amorphous InGaZnO4 cooled from the melt at 3 K/ps, H atom (of a hydroxyl; nearest O at 0.972 and 2.03 Å; its O has Zn at 1.97 Å (which has 4 O), Zn at 1.99 Å (5 O)) at interstitial H (charge +1; as a hydroxyl; nearest metals Zn at 2.4 Å, Zn at 2.5 Å, In at 2.7 Å, Ga at 2.7 Å and Zn at 2.8 Å) by DFT (r2SCAN) (remark: such values missed their lab check, which had only other elements; a learned potential made the glass; includes a lasting rearrangement of the glass) => ²H quadrupolar coupling constant (C_Q) 0.273 MHz, quadrupolar asymmetry 0.08